Simulation summary

Compound	Symmetry	System	Method	Mean isomer shift against CaSnO3 or SnO2 [mm/s]
Sn₆Ag₆Ba	Immm, orthorhombic	tin-119 Mössbauer spectra	DFT (r2SCAN)	2.49
Sn₅In₁₄S₂₆	Cm, monoclinic	tin-119 Mössbauer spectra	DFT (r2SCAN)	3.78
Sn₃Pd	Cmce, orthorhombic	tin-119 Mössbauer spectra	DFT (r2SCAN)	2.45
LiSn₃SbP₆O₂₄	R3, rhombohedral	tin-119 Mössbauer spectra	DFT (r2SCAN)	-0.31